We ran DFT (r2SCAN) on a Zn atom (bonded to 4 O; 3.15 Å from the defect) at an O vacancy (charge +2; the missing O was bonded to 2 In and 2 Zn; nearest metals In at 2.4 Å, Zn at 2.4 Å, In at 2.4 Å, Zn at 2.5 Å and Zn at 3.2 Å) in a-InGaZnO4 (cooling rate 270 K/ps) (remark: not checked against measurements; a learned potential made the glass; without the cell's charged background, about 0.2 eV higher per unit of positive charge; with the core hole its sign may differ) and found that its initial-state contribution to the Zn 1s binding energy shift from the average over Zn atoms in the defect-free film is 0.23 eV and its initial-state Zn 1s core-level shift (CLS) from the same atom's binding energy in the pristine structure is 0.22 eV.